Simulation summary

transition-state theory on r2SCAN+rVV10 run on α-cristobalite SiO2(101) with 4.9 single Si-OH groups per nm², etch step (*CH2)2(*O)SiF + H2O(g) → (*CH2)(*O)SiF(OH) + *CH3 (H2O breaking the Si-C back bond; CH2 in place of two of the site's O neighbours), 1.63 nm² cell (remark: this method missed its lab check on barriers) finished: log10 of the pseudo-first-order rate constant in s⁻¹ per free site, from the gas at 1 Torr and 25 °C = -23.8, log10 of the pseudo-first-order rate constant in s⁻¹ per free site, from the gas at 1 Torr and 250 °C = -12.9, log10 of the pseudo-first-order rate constant in s⁻¹ per free site, from the gas at 1 Torr and 600 °C = -7.0, log10 k (k in s⁻¹) at 25 °C, starting from the adsorbed state = -22.3, log10 k (k in s⁻¹) at 250 °C, starting from the adsorbed state = -7.6, log10 k (k in s⁻¹) at 600 °C, starting from the adsorbed state = 0.3
transition-state theory on r2SCAN+rVV10 run on bare Ru(0001) surface, reaction Hf(NMe2)4 → C8H23HfN4* + H* (by C-H scission; Hf(NMe2)4 = tetrakis(dimethylamido)hafnium) at a full inhibitor layer of butylphosphonic acid (bound by BuPO3H2 → PC4H10O3* + ½ H2; 5.7 per nm²), 1.57 nm² cell, gas at 10 Pa (remark: not checked against measurements; a surface atom is drawn up, over an unknown barrier; from a constrained structure, not a true saddle; its electronic state is in doubt; the final products' energy is unknown; the reference layer relaxed to a lower form; with estimated vibrations) finished: log10 of the net rate per site in s⁻¹ at 150 °C, for this reaction in the absence of competing ones = -102.3, log10 of the net rate per site in s⁻¹ at 250 °C, for this reaction in the absence of competing ones = -84.0, log10 of the net rate per site in s⁻¹ at 350 °C, for this reaction in the absence of competing ones = -71.6
r2SCAN+rVV10 run on amorphous InGaZnO4 film surface with an areal OH density of 6.9/nm², MoO2Cl2 adsorbed, 1.16 nm² cell (remark: one patch of a glass that a learned potential made; the adsorbed molecule has a nearly broken bond; the slab has a lower form) finished: minimum interatomic distance between Mo of the adsorbed molecule and O of the substrate surface = 2.00 angstrom, minimum interatomic distance between Cl of the adsorbed molecule and Ga of the substrate surface = 2.28 angstrom, minimum interatomic distance between O of the adsorbed molecule and H of the substrate surface = 1.82 angstrom, Δd_max(Mo–Cl)/d_0 upon adsorption = 22 %, net molecular charge in the adsorbed state (Bader partitioning) = -0.16 e
RPBE//rev-vdW-DF2 run on CoO(CH2CHCH2)* dissociation into CoO* and CH2CHCH2* on Co(0001) finished: E_a from the adsorbed reactant = 0.97 eV
optB88-vdW//r2SCAN+rVV10 run on amorphous HfO2 (6.7 OH nm⁻²) with co-adsorbed MoOCl3 and Cl from MoOCl4 dissociation, reaction MoOCl3* + H2 → MoHOCl2* + HCl, 1.19 nm² cell (remark: not checked against measurements; one patch of a glass that a learned potential made; other bonds change too; the precursor's own reaction is doubtful; the reference surface relaxed to a lower form) finished: ΔE_rxn (separated reactants → adsorbed products) = 0.70 eV, net reaction energy with reactants and products at infinite separation = 1.07 eV, byproduct desorption energy, E_des = 0.36 eV
DD-PBE0 on HSE06 geometries run on diamond cubic elemental silicon (Fd-3m), substitutional nitrogen dopant next to interstitial oxygen, charge 0, spin 1/2, about C1 symmetry, nucleus: N with 3 Si at 1.79 to 1.85 Å, part of the defect, 3.21 Å from the atom with the most spin finished: isotropic ¹⁴N hfcc = 23.7 MHz, ¹⁴N anisotropic hyperfine constant b (A∥ = a + 2b) = 1.53 MHz, C_Q(¹⁴N) = -2.71 MHz, Voronoi atomic spin population ρ = 0.055 electrons